Calculated properties

A Ga atom (neighbours O at 1.87, 1.94, 1.98 and 2.08 Å; H at 1.65 Å; nearest metal Ga at 2.98 Å; 1.65 Å from the defect) at an O vacancy holding one H (charge 0; as H on metal; the missing O was bonded to 3 Ga; nearest metals Ga at 1.8 Å, Ga at 1.9 Å, Ga at 2.5 Å, Ga at 3.0 Å and Zn at 3.0 Å) in gallium zinc oxide (amorphous, 5 Ga per 1 Zn) was studied in DFT (r2SCAN) (remark: not checked against measurements; a learned potential made the glass; this method's Ga and In couplings were 30 to 70% too small in two measured radicals; the isotropic part lacks core polarization; this form is never the stable one in HSE06), where its isotropic ⁶⁹Ga hyperfine coupling equals 443 MHz, its principal ⁶⁹Ga hyperfine value (smallest in size) equals 427 MHz, its principal ⁶⁹Ga hyperfine value (middle in size) equals 429 MHz and its principal ⁶⁹Ga hyperfine value (largest in size) equals 472 MHz.

A Ga atom (neighbours O at 1.83, 1.83 and 1.91 Å; nearest metal Ga at 2.68 Å; 4.28 Å from the defect) with the most spin in its sphere at an O vacancy holding one H (charge 0; as H on metal; the missing O was bonded to 4 Ga; nearest metals Ga at 1.7 Å, Ga at 2.0 Å, Ga at 2.1 Å, Ga at 2.1 Å and Ga at 3.3 Å) in indium gallium oxide (amorphous, 1 In per 2 Ga) was studied in DFT (r2SCAN) (remark: not checked against measurements; a learned potential made the glass; this method's Ga and In couplings were 30 to 70% too small in two measured radicals; the isotropic part lacks core polarization; this form is never the stable one in HSE06), where its isotropic ⁶⁹Ga hyperfine coupling equals 1549 MHz, its principal ⁶⁹Ga hyperfine value (smallest in size) equals 1479 MHz, its principal ⁶⁹Ga hyperfine value (middle in size) equals 1485 MHz and its principal ⁶⁹Ga hyperfine value (largest in size) equals 1683 MHz.

Within DFT (r2SCAN), a Ga atom (neighbours O at 1.82, 1.84 and 1.88 Å; nearest metal Zn at 2.64 Å; 2.6 Å from the defect) with the most spin in its sphere at an O vacancy holding one H (charge 0; as H on metal; the missing O was bonded to 2 Ga and 2 Zn; nearest metals Ga at 1.8 Å, Zn at 1.8 Å, Zn at 2.5 Å, Ga at 2.6 Å and Zn at 3.3 Å) in amorphous In-Ga-Zn oxide (In:Ga:Zn = 1:1:4) (remark: not checked against measurements; a learned potential made the glass; it may ionize in a larger cell; this method's Ga and In couplings were 30 to 70% too small in two measured radicals; the isotropic part lacks core polarization; this form is never the stable one in HSE06) is found to have an isotropic ⁶⁹Ga hyperfine coupling of 1424 MHz, a principal ⁶⁹Ga hyperfine value (smallest in size) of 1360 MHz, a principal ⁶⁹Ga hyperfine value (middle in size) of 1364 MHz and a principal ⁶⁹Ga hyperfine value (largest in size) of 1549 MHz.

Within LAK on r2SCAN geometries, a Ga atom (neighbours O at 1.81, 1.89 and 1.90 Å; H at 1.61 Å; nearest metal In at 3.02 Å; 1.61 Å from the defect) at an O vacancy holding one H (charge 0; as H on metal; the missing O was bonded to 2 In and 2 Ga; nearest metals In at 1.8 Å, Ga at 2.1 Å, In at 2.5 Å, Ga at 2.9 Å and In at 3.0 Å) in indium gallium oxide (amorphous, 2 In per 1 Ga) (remark: not checked against measurements; a learned potential made the glass; it may ionize in a larger cell; the isotropic part lacks core polarization; this form is never the stable one in HSE06) is found to have an isotropic ⁶⁹Ga hyperfine coupling of 323 MHz, a principal ⁶⁹Ga hyperfine value (smallest in size) of 303 MHz, a principal ⁶⁹Ga hyperfine value (middle in size) of 305 MHz and a principal ⁶⁹Ga hyperfine value (largest in size) of 361 MHz.

Within LAK on r2SCAN geometries, a Ga atom (neighbours O at 1.82, 1.85 and 1.91 Å; H at 1.60 Å; nearest metal In at 2.94 Å; 1.6 Å from the defect) at an O vacancy holding one H (charge 0; as H on metal; the missing O was bonded to 1 In and 2 Ga; nearest metals Ga at 2.0 Å, Ga at 2.3 Å, In at 2.4 Å, In at 2.7 Å and In at 3.5 Å) in indium gallium oxide (amorphous, 1 In per 1 Ga) (remark: not checked against measurements; a learned potential made the glass; the isotropic part lacks core polarization; this form is never the stable one in HSE06) is found to have an isotropic ⁶⁹Ga hyperfine coupling of 139 MHz, a principal ⁶⁹Ga hyperfine value (smallest in size) of 131 MHz, a principal ⁶⁹Ga hyperfine value (middle in size) of 132 MHz and a principal ⁶⁹Ga hyperfine value (largest in size) of 155 MHz.

Within HSE06 on r2SCAN geometries, a Ga atom (neighbours O at 1.86, 1.88, 1.88 and 1.94 Å; nearest metal Ga at 3.04 Å; 3.99 Å from the defect) at an O vacancy with one H 3.6 Å away (charge 0; as H on metal; the missing O was bonded to 1 Ga and 3 Zn; the metals nearest to the vacant site are Zn at 1.4 Å, Ga at 1.8 Å, Ga at 3.2 Å, Zn at 3.4 Å and Ga at 3.6 Å) in amorphous In-Ga-Zn oxide (In:Ga:Zn = 1:3:2) (remark: not checked against measurements; a learned potential made the glass; this method's Ga and In couplings were 30 to 70% too small in two measured radicals; the isotropic part lacks core polarization; this form is never the stable one in HSE06) is found to have an isotropic ⁶⁹Ga hyperfine coupling of 45.3 MHz, a principal ⁶⁹Ga hyperfine value (smallest in size) of 43.4 MHz, a principal ⁶⁹Ga hyperfine value (middle in size) of 43.9 MHz and a principal ⁶⁹Ga hyperfine value (largest in size) of 48.5 MHz.

A Ga atom (neighbours O at 1.92, 1.96, 1.98 and 2.01 Å; nearest metal Ga at 2.91 Å; 2.07 Å from the defect) with the most spin in its sphere at an O vacancy holding one H (charge 0; as H on metal; the missing O was bonded to 2 Ga; nearest metals Ga at 1.7 Å, Ga at 2.1 Å, Ga at 2.7 Å, Zn at 2.8 Å and Zn at 3.1 Å) in amorphous In-Ga-Zn oxide (In:Ga:Zn = 1:4:1) was studied in HSE06 on r2SCAN geometries (remark: not checked against measurements; a learned potential made the glass; it may ionize in a larger cell; this method's Ga and In couplings were 30 to 70% too small in two measured radicals; the isotropic part lacks core polarization; this form is never the stable one in HSE06), where its isotropic ⁶⁹Ga hyperfine coupling equals 1528 MHz, its principal ⁶⁹Ga hyperfine value (smallest in size) equals 1475 MHz, its principal ⁶⁹Ga hyperfine value (middle in size) equals 1476 MHz and its principal ⁶⁹Ga hyperfine value (largest in size) equals 1633 MHz.